[r²SCAN with HSE06 band edges] ordered Ba0.5Sr0.5AgTeF [P4mm], lithium dopant on a strontium site (Li_Sr), in the growth limit that most favours this defect: E_f(q = 0, E_F = E_VBM) = 1.58 eV, E_f(q = -1, E_F = E_VBM) = 1.64 eV
[r²SCAN] intermetallic GdZnIn [P63/mmc], (0001)-oriented surface, Gd termination above ZnIn: WF = 2.88 eV
[r²SCAN+U] titanium tantalum oxide TiTaO4 [I41md], (110)-oriented surface, 2 O termination above TiTa, from the bulk band edges: ionization potential (IP) = 5.46 eV
[PBE0] rutile germanium dioxide, vacancy–fluorine defect pair (V_Ge–F_O) (remark: the host may rearrange around F_O–v_Ge(0); F_O–v_Ge can rearrange into a lower defect): E(0/2-) - E_VBM = 1.87 eV
[HSE06] O4SiTi [#216], substitutional Tb on the Ti site (remark: further charges may be stable; 4f levels left out): E(0/-) - E_VBM = 1.19 eV, E_CBM - E(0/-) = 4.67 eV
[HSE06] CsF7Sb2 [C2/c], (100)-oriented surface, half a layer of Cs termination above F, from the bulk band edges: ionization potential (IP) = 5.70 eV
[PBE0] A-type lanthanum oxide, zirconium–aluminum defect pair (Zr_La–Al_La): complex binding energy for Al_La^{0} + Zr_La^{+} ⇌ (Al_La-Zr_La)^{+} (positive = bound) = 0.32 eV, complex binding energy for Al_La^{0} + Zr_La^{-} ⇌ (Al_La-Zr_La)^{-} (positive = bound) = 0.56 eV
[r²SCAN] intermetallic ScTi2 [Cmcm], (100)-oriented surface, Sc termination above Ti: WF = 2.95 eV
[r²SCAN+rVV10] GaH2P3O10·2H2O [P2/c]: atomic volume = 10.1 A^3/atom
[r²SCAN+rVV10 with HSE06 band edges] ordered AlSb0.25As0.75 [P-43m], oxygen dopant on an antimony site (O_Sb), in the growth limit that most favours this defect: defect formation energy at mid-gap = 2.50 eV
[r²SCAN with HSE06 band edges] Cu2BeSnSe4 [I-4], Sn on Cu's site, site 2c at 0 0.5 0.25 (remark: further charges may be stable): no. of unpaired electrons for defect charge +3 = 0.00, no. of unpaired electrons for defect charge +2 = 1, no. of unpaired electrons for defect charge +1 = 0.00
[r²SCAN] rhombohedral CuLaO3, neutral copper vacancy (V_Cu), Cu-rich conditions: E_f (unrelaxed) = 5.23 eV